Calculated properties

Calculations on orthorhombic PbMgSn3Se2Te3 in Amm2 ((001) biaxial strain, ε = +0.5%) with r2SCAN (remark: doubtful) yield an E_strain of 0.516 meV/atom.
With r2SCAN, we obtain for cubic TiAuNiGa in F-43m (cell parameters taken from TiPdNiGa) a net magnetic moment μ of 0.00 μB per atom.
With r2SCAN, we obtain for orthorhombic ordered Ga0.5Al0.5P0.625As0.375 in Pmm2 (at p = 8 GPa) a median energy of optical transitions of 5.134 eV.
With HSE06, we obtain for rhombohedral Pb4ZnSe5 in R-3m (cell parameters taken from Pb4CdSe5) a theoretical energy gap of 0.72 eV.
Calculations on tetragonal RuGe2 in I4/mcm with r2SCAN yield a ΔH_f of -0.08 eV per atom.
With PBEsol, we obtain for trigonal Pb3SnHg2Te6 in P3m1 a DOS within ~0.4 eV of E_F of 0.347 states/eV per atom.
With N12, we obtain for rhombohedral IrIn6O12 in R-3 a theoretical energy gap of 0.00 eV.
Calculations on tetragonal LuSnO in P4/nmm with MACE-MPA-0 (machine-learned potential) yield a bulk elastic modulus of 75 GPa.
Calculations on tetragonal YPd6Sb in P4/mmm with r2SCAN yield a lattice parameter a of 5.710 Å, a length of lattice vector c of 4.097 Å, a volumetric mass density of 10.55 g/cm³, a mean distance to the closest neighbouring atom of 2.840 Å, a minimum first-shell distance around Y of 2.855 Å and a distance from yttrium to the furthest atom in its first coordination sphere of 2.892 Å.
With HSE06, we obtain for orthorhombic Cs2PbTe2 in Ibam ((001) biaxial strain, ε = -2.4%) a distance from tellurium to the furthest atom in its first coordination sphere of 3.140 Å and a lattice strain perpendicular to the (001) planes of 1.759 %.
With PBEsol+DMFT, we obtain for monoclinic RuRhCo4 in C2/m a highest long-lived on-site d-electron moment in the paramagnetic (PM) phase of 1.285 μB, an instantaneous d-shell moment (maximum over sites) of 1.816 μB and a mass enhancement factor of 2.813.
With GFN1-xTB (tight binding), we obtain for In3Ga2P4As in I-4m2 a shear modulus (VRH average) of 26.43 GPa, a Hill Young's modulus E_H of 70.24 GPa, a C11 of 111.9 GPa, a C12 of 36.14 GPa, a C13 of 55.61 GPa and a C33 of 96.37 GPa.
Calculations on rhombohedral RbCd4P2Bi in R-3m with PET-OMat-S (machine-learned potential) yield a bulk elastic modulus of 30 GPa.
With r2SCAN50, we obtain for orthorhombic Ag2UO4 in Cmmm a theoretical min. direct gap of 5.904 eV.
With r2SCAN, we obtain for tetragonal GST124 in I-4m2 a volume per atom of 31.8 Å^3/atom.
Calculations on orthorhombic BaCu3O4 in Cmmm (+1.5% uniaxial deformation along [001]) with HSE06 (remark: doubtful) yield a theoretical energy gap of 2.64 eV.
Calculations on Ir3Co in I4/mmm (+1% uniaxial strain along [001]) with LDA (remark: doubtful) yield an E_strain of 1.894 meV/atom and a longitudinal stress in uniaxial tension (+) or compression (−) of 4.629 GPa.
Calculations on InScN2 in P-6m2 with r2SCAN yield a theoretical energy gap of 0.62 eV.
With r2SCAN, we obtain for orthorhombic Y4Al5Zn in Amm2 (+1% uniaxial deformation along [100]) a distance from aluminum to the furthest atom in its first coordination sphere of 2.669 Å and an average Poisson strain of -0.318 %.
With PBEsol, we obtain for orthorhombic MgAsP in C222 (+2.25% shear, axes [001] and [010]) a theoretical energy gap of 0.93 eV.
With rVV10, we obtain for triclinic C5H3ClN2O2 in P1 (remark: without LO-TO splitting) a maximum zone-center phonon frequency (no LO-TO splitting) of 3133 cm^-1.
Calculations on ZrNiSi in P-62m (on the lattice of ZrRuSi) with PBEsol yield a theoretical energy gap of 0.00 eV.
Calculations on tetragonal U2Ni2In in P4/mbm ((001) biaxial strain, ε = +1.6%) with PBEsol yield a net magnetic moment μ of 0.45 μB per atom.
With HSE06, we obtain for orthorhombic ordered Mg0.25Zn0.75S0.25Te0.75 in Amm2 a ΔH_f of -0.71 eV per atom.
Calculations on monoclinic Au3Sc3S3Te2Se in Cm with PET-OMAD-S (machine-learned potential) yield a bulk elastic modulus of 50 GPa.
Calculations on orthorhombic IrSbTe in Pmn2_1 with MACE-MPA-0 (machine-learned potential) yield a softest optical mode frequency at q = 0 (negative if unstable) of 79.19 cm^-1.
With HSE06, we obtain for cubic CsGaO2 in Fd-3m (remark: doubtful: it includes the strain energy of another functional's geometry) a ΔH_f of -1.83 eV per atom.
Calculations on hexagonal Y3Pt2Hg3 in P-62m with SevenNet-0 (machine-learned potential) yield a C44 of 23.24 GPa, a Poisson's ratio from the Hill-averaged bulk and shear moduli of 0.379, a longitudinal sound velocity v_l (polycrystalline) of 3.077 km/s, a transverse sound velocity v_t of the polycrystalline aggregate of 1.360 km/s and an elastic-constant Debye temperature T_D of 159.5 K.
Calculations on orthorhombic SrCo2Ga5 in Immm with PBEsol yield a volume per atom of 16.9 Å^3/atom.
Calculations on orthorhombic ZrSnTe10 in Amm2 (at p = 2 GPa) with rev-vdW-DF2 yield a DOS within ~0.4 eV of E_F of 0.446 states/eV per atom.
Calculations on tetragonal ordered Mg0.6Hg0.4Te in I-4m2 with r2SCAN yield a volume per atom of 34.5 Å^3/atom.
With SCAN0, we obtain for orthorhombic Rb2MgIBr3 in Immm (at p = 1.5 GPa) a theoretical energy gap of 5.64 eV.